{"formula": "Ba1 I2 Mg1 S2 Sr1", "sg": "I4mm", "xc": "N12", "effective mass of electrons [m₀]": 0.48}
{"formula": "At2 Sn1", "sg": "P63mc", "case": "freestanding sheet, 1L nanosheet", "xc": "r2SCAN", "effective mass of electrons [m₀]": 0.20}
{"formula": "Al3 In1 O6", "sg": "Cm", "xc": "LDA", "effective mass of electrons [m₀]": 0.33}
{"formula": "boron monoselenide", "sg": "R3m", "xc": "HISS", "effective mass of electrons [m₀]": 0.35}
{"formula": "O2 Se1 Sr4 Te1", "sg": "Amm2", "xc": "r2SCAN", "effective mass of electrons [m₀]": 0.33}
{"formula": "Ba2 Pb1 Sr1 Te4", "sg": "P2/m", "xc": "PBEsol", "effective mass of electrons [m₀]": 0.39}
{"formula": "Cs2 Pt3 Te4", "sg": "Fmmm", "xc": "HSE06", "effective mass of electrons [m₀]": 0.58}
{"formula": "Cd1 Na2 O4 Ti1", "sg": "I-4", "xc": "r2SCAN+D3(BJ)-ATM", "effective mass of electrons [m₀]": 0.65}
{"formula": "silicon(IV) selenide", "sg": "P-4m2", "xc": "HSE06+D3", "remark": "doubtful: the result may have an error that comes from the set-up or the analysis", "effective mass of electrons [m₀]": 0.26}
{"formula": "Sb3 Sc1 Se4 Te2", "sg": "Pm", "xc": "r2SCAN+D3(BJ)", "effective mass of electrons [m₀]": 0.37}
{"formula": "Ge2 Mg1 O3", "sg": "C2/m", "xc": "PBEsol", "effective mass of electrons [m₀]": 0.79}
{"formula": "CsRbKCdF5", "sg": "Imm2", "xc": "SOGGA", "effective mass of electrons [m₀]": 0.51}